Simulation summary

Within PBEsol+DMFT, NiAs-type titanium arsenide (external pressure of 8 GPa) is found to have a largest long-lived d-shell local moment in the paramagnetic state of 0.164 μ_B, a largest instantaneous d-shell moment m_inst of 1.605 μ_B and a m*/m_band of 1.208.
Within HSE06 hybrid DFT, CaSe3 in Cmcm is found to have an electron effective mass of 0.22 m₀.
HgZnSeTe in P3m1 was studied in Stillinger-Weber (force field), where its VRH shear modulus G equals 17.35 GPa, its Hill Young's modulus EH equals 46.78 GPa, its elastic stiffness constant C11 equals 76.65 GPa, its elastic stiffness constant C12 equals 40.50 GPa, its elastic stiffness constant C13 equals 37.28 GPa and its elastic stiffness constant C33 equals 78.12 GPa.
Within r2SCAN meta-GGA, TaGeSe2 in P-6m2 is found to have a ρλ perpendicular to the c-axis of 13.05 10⁻¹⁶ Ω m².
Within DFT (PBEsol), SnGe4 in Imma is found to have a ΔHf of 0.04 eV atom⁻¹.
AlRhRu2 in P2/m was studied in r2SCAN meta-GGA, where its mean Al-site bond distance (CN = 12) equals 2.684 Å.
Si4C3Ge in Pmm2 was studied in v2-sregTM, where its computed band gap Eg equals 0.00 eV.
Within MACE-MPA-0 (machine-learned potential), PbSi6C2Ge5 in R3m (remark: without LO-TO splitting) is found to have an ω_max(Γ) of 619 cm^-1.